With transition-state theory on rev-vdW-DF2//r2SCAN+rVV10, we obtain for the reaction [CH3S]* + MoCl5 → Cl* + [CH3S]MoCl4 at a full inhibitor layer of methanethiol (bound by MeSH → CH3S* + ½ H2; 7.8 per nm²) on Mo (110), bare (in-plane cell area 1.54 nm², pressure of the gas 10 Pa) (remark: not checked against measurements; each molecule is taken to wait as the bound ion; from a constrained structure, not a true saddle; the adsorbed precursor is ionized, so this holds only at about one per cell; with estimated vibrations) a Arrhenius activation energy of the reaction from the adsorbed state (400 °C) of 1.97 eV and a log10 of the rate constant of the reaction from the adsorbed state in s⁻¹ (400 °C) of -2.8.
Calculations on the reaction [C4H9S]* + AlMe2(OiPr) → Me* + [C4H9S]AlMe(OiPr) (AlMe2(OiPr) = isopropoxodimethylaluminium) at a full inhibitor layer of butanethiol (bound by BuSH → C4H9S* + ½ H2; 6.1 per nm²), less one molecule per cell, on Cu (111), bare (in-plane cell area 1.48 nm², pressure of the gas 10 Pa) with transition-state theory on optB88-vdW//r2SCAN+rVV10 (remark: not checked against measurements; an unconfirmed saddle; with estimated vibrations) yield a Arrhenius activation energy of the reaction from the adsorbed state (250 °C) of 1.03 eV, a log10 of the rate constant of the reaction from the adsorbed state in s⁻¹ (250 °C) of 3.1, a log10 of the reverse rate constant in s⁻¹ (250 °C) of 11.1 and a log10 of the reaction probability per collision (250 °C) of -9.2.
Calculations on the reaction O-[C3H9Si]* + Hf(NO3)4 → O-Hf(NO3)3* + [C3H9Si]NO3 at a full inhibitor layer of (dimethylamino)trimethylsilane (bound by SiMe3(NMe2) + H* → SiC3H9* + C2H7N; 2.8 per nm²) on a-SiO<sub>2</sub> with an OH site density of 4.1 sites/nm² (in-plane cell area 1.45 nm², pressure of the gas 10 Pa) with transition-state theory on r2SCAN+rVV10 (remark: not checked against measurements; one patch of a glass that a learned potential made; the slab has a lower form; with estimated vibrations) yield a Arrhenius activation energy of the reaction from the adsorbed state (250 °C) of 1.88 eV, a log10 of the prefactor of the reaction from the adsorbed state in s⁻¹ (250 °C) of 11.5, a log10 of the rate constant of the reaction from the adsorbed state in s⁻¹ (250 °C) of -6.6, a log10 of the reverse rate constant in s⁻¹ (250 °C) of 5.1 and a log10 of the reaction probability per collision (250 °C) of -18.4.
Calculations on the reaction [C6H6N]* + MoO2Cl2 → Cl* + [C6H6N]MoO2Cl* at a full inhibitor layer of aniline (bound by aniline → C6H6N* + H*; 4.5 per nm²) on bare C54-TiSi2(001) (1.57 nm² cell, gas at 10 Pa) with transition-state theory on rev-vdW-DF2//r2SCAN+rVV10 (remark: not checked against measurements; from a constrained structure, not a true saddle; the slab has a lower form; the top may be a constrained point on the way into the layer; with estimated vibrations) yield a Arrhenius activation energy of the reaction from the adsorbed state (400 °C) of 1.23 eV, a log10 of the rate constant of the reaction from the adsorbed state in s⁻¹ (400 °C) of 3.0, a log10 of the reverse rate constant in s⁻¹ (400 °C) of -3.7 and a log10 of the reaction probability per collision (400 °C) of -12.1.